Simulation summary

| Compound | Symmetry | System | Method | Remark | Result |
|---|---|---|---|---|---|
| Na2Fe2OSe2 | I4/mmm | spins parallel | r2SCAN | - | magnetic moment 1.14 μB per atom |
| As₂SeS₂O₂ | C2/c | - | HSE06+D3(BJ) | - | computed Eg^dir 1.868 eV |
| Cs2MnF5 | P4/mmm | +1.5% biaxial strain in the (001) plane | BEEF-vdW | not the ground state | computed bandgap 0.25 eV |
| AgZn₂GaO₄ (silver zinc gallium oxide) | I4̄2m | at 16 GPa | HSE06 | - | computed bandgap 1.63 eV |
| BaSr₂CaSn₂Ti₂O₁₂ | R3m | - | PBEsol | - | computed Eg^dir 2.535 eV |
| CuSn₂Sb₃ (copper tin antimonide) | Cm | - | MACE-MPA-0 (machine-learned potential) | - | atomic volume 32.0 Å³/atom |
| SnCd5S3Te3 | Cm | on the lattice of SnGe5S3Te3 | PBEsol | - | mean nearest-neighbour distance 2.734 angstrom; average distance from the Cd site to its first coordination shell 2.833 angstrom |
| Sn3Zn2Te5 | R-3m | - | PBEsol | - | heat of formation -0.23 eV atom⁻¹ |
| Ir4Pt6Ni2CuAu3 | P1 | - | CHGNet 0.3.0 (machine-learned potential) | - | atomic volume 15.1 Å³/atom |
| MgZn4SSe4 | R3m | - | PET-OMat-S (machine-learned potential) | - | atomic volume 23.5 Å³/atom |
| B2 FeSi | - | - | vdW-DF3-opt2 | - | atomic volume 10.3 Å³/atom |
| CuSiP₂ | I4̄2d | - | r2SCAN | - | a-axis lattice constant 5.257 angstrom; c lattice constant 10.24 angstrom; volumetric mass density 3.605 g cm⁻³; mean nearest-neighbour distance 2.256 angstrom; shortest Si nearest-neighbour distance 2.258 angstrom; longest Si bond length in the first coordination shell 2.258 angstrom |
| C₃H₅N₉ | P1̄ | at 3 GPa | rVV10 | - | computed Eg^dir 2.911 eV |
| WTiIr₂O₈ (tungsten titanium iridium oxide) | Cmm2 | +1% biaxial strain in the (100) plane, other dimensions held | r2SCAN | - | energy relative to the unstrained structure 3.860 meV atom⁻¹; average in-plane stress (σxx + σyy)/2 (tensile > 0) 5.944 GPa |
| C₂H₆Cl₅SeTa | Cmc2₁ | at 0.5 GPa | rev-vdW-DF2 | doubtful | me* 4.47 m0 |
| intermetallic Ti₅Mo₄ | P3̄m1 | - | PBEsol | - | softest optical mode frequency at q = 0 (negative if unstable) 100.1 1/cm |
| VPtSe2Te2 | P-3m1 | - | r2SCAN+rVV10 | - | computed bandgap 0.00 eV |
| HfZrSbAs | P3̄m1 | - | mBEEF | - | near-Fermi-level density of states (DOS, window half-width ≈ 0.4 eV) 0.273 states/eV per atom; configurational energy (P6̄m2 ordering taken as zero) 1.183 meV atom⁻¹ |
| Ta4Nb2C3 | P3m1 | - | LDA | - | atomic volume 13.4 Å³/atom |
| intermetallic Hf₄Mn₂Fe₃Co₃ | R3̄m | - | MACE-MPA-0 (machine-learned potential) | - | bulk modulus B0 170 GPa |
| Cu₂CdPbS₃Te | Cm | - | PBEsol | - | atomic volume 23.5 Å³/atom |
| C₂₂H₁₅F₂O₆P | P1 | - | MGGAC | - | computed bandgap 3.98 eV |
| ZrSiC₂ | P3m1 | -1% biaxial strain in the (0001) plane | PBEsol | - | atomic volume 13.0 Å³/atom |
| Sn₅ZnSe₃Te₃ | P3m1 | - | PBEsol | - | heat of formation -0.16 eV atom⁻¹ |
| IrCu8 | I4/mmm | - | SevenNet-l3i5 (machine-learned potential) | - | Voigt–Reuss–Hill shear modulus 41.34 GPa; E_Hill 114.4 GPa; second-order elastic constant C11 251.3 GPa; second-order elastic constant C12 98.20 GPa; second-order elastic constant C13 147.0 GPa; second-order elastic constant C33 188.8 GPa |
| Ni₃ZnO₇ (nickel zinc oxide) | R3̄ | +2% biaxial strain in the (0001) plane | PBEsol | - | me* 2.38 m0 |
| Ag₂AuSb₄ (silver gold antimonide) | C2/m | - | r2SCAN | - | atomic volume 25.0 Å³/atom |
| intermetallic Rb₄Al₅In | Imm2 | - | PBEsol | - | near-Fermi-level density of states (DOS, window half-width ≈ 0.2 eV) 0.098 states/eV per atom |
| MnFe3Al4 | P4/mmm | - | optPBE-vdW | - | atomic volume 12.2 Å³/atom |
| CuMn₂NbO₆ (copper manganese niobium oxide) | R3 | - | HSE12 | - | atomic volume 11.0 Å³/atom |
| NbCoSi (niobium cobalt silicide) | F4̄3m | - | r2SCAN+rVV10 | - | atomic volume 14.5 Å³/atom |
| TaNbAs₂ (tantalum niobium arsenide) | Imm2 | -1.2% biaxial strain in the (001) plane | vdW-DF2 | - | softest optical mode frequency at q = 0 (negative if unstable) 117.4 1/cm |